DFT results

[r²SCAN] Nb₂FeB₂ (110) surface (P4/mbm), terminated by half a layer of B over Nb and, on the other side, terminated by half a layer of B over Nb₂B₂: mean surface energy = 3.51 J/m², mean tensile surface stress averaged over directions = 3.2 N/m
[r²SCAN with HSE06 band edges] Ga₄TiO₈ (C2/m), Oᵢ defect: transition level above valence band (+2/+1) = 1.21 eV, transition level below conduction band (+2/+1) = 3.05 eV, transition level above valence band (+1/0) = 1.54 eV, transition level below conduction band (+1/0) = 2.72 eV, transition level above valence band (0/-2) = 2.32 eV, transition level below conduction band (0/-2) = 1.94 eV
[r²SCAN with HSE06 band edges] Lu(SeO₃)F (P2₁/m), Oᵢ defect: transition level above valence band (-1/-2) = 3.23 eV, transition level below conduction band (-1/-2) = 2.19 eV
[r²SCAN+rVV10 with HSE06 band edges] rock salt lead telluride (Fm-3m), O_Te defect: emission width at 300 K (hole capture at charge -2) = 0.34 eV
[r²SCAN] AgZn2GaSe4 (I-42m), (110) surface, ending in Se over 2 Zn, from the bulk band edges: electron affinity = 4.6 eV
[r²SCAN] SmCu₄Ag (110) surface (F-43m), terminated by SmCu₂Ag over 2 Cu and, on the other side, terminated by 2 Cu over SmCu₂Ag: mean surface energy = 1.57 J/m², mean tensile surface stress averaged over directions = 1.0 N/m
[HSE06] CsSmS₂ (0001) surface (R-3m), terminated by half a layer of Cs over S, from the bulk band edges (remark: 4f levels left out): ionization potential = 2.4 eV
[r²SCAN] Bi2(SeO3)2(SeO4) (C2/c), (110) surface, ending in half a plane of O over O and Se: outer atoms move out from slab middle (O) = -0.66 Å
[r²SCAN] GdYO3 (Pnma), (012) surface, ending in YO over O, from the bulk band edges: electron affinity = 0.2 eV
[HSE06] wurtzite BeO (P63mc), B on Be's site next to a vacancy of O (remark: B_Be–v_O(-5) can rearrange into a lower defect; B_Be–v_O(-5) is lower with its parts further apart; some electrons of B_Be–v_O(-5) may be the host's own; B_Be–v_O(-5) may not be converged; B_Be–v_O can rearrange into a lower defect; shallow levels aren't counted): lowest stable charge = -5 e
[r²SCAN] RhMn₀.₅Al₀.₅ (Pm-3m), configurationally random alloy: mean nearest neighbour distances (Rh–Al) = 2.59 Å, mean nearest neighbour distances (Rh–Mn) = 2.62 Å
[r²SCAN] Y₅Ge₄ (001) surface (Cmce), terminated by 2 Y over Ge: tensile surface stress averaged over directions = 0.2 N/m
[r²SCAN with HSE06 band edges] RuIn3 (P42/mnm), C on In's site, site 4c at 0 0.5 0, in the growth that favours it most (remark: further charges may be stable): formation energy with Fermi level at valence band top (charge +1) = 2.62 eV, formation energy with Fermi level at valence band top (charge -1) = 4.36 eV
[r²SCAN with HSE06 band edges] MgAl2SiN4 (I-42m), Si on Al's site: transition level above valence band (+1/0) = 4.40 eV, transition level below conduction band (+1/0) = 0.08 eV
[r²SCAN with HSE06 band edges] zinc aluminate spinel (Fd-3m), V_O defect (remark: further charges may be stable): unpaired electrons (charge +2) = 0.00, unpaired electrons (charge +1) = 1, unpaired electrons (charge 0) = 0.00
[r²SCAN] BaSF (C2/m), (110) surface, ending in Ba over F: outer atoms move out from slab middle (Ba) = -0.23 Å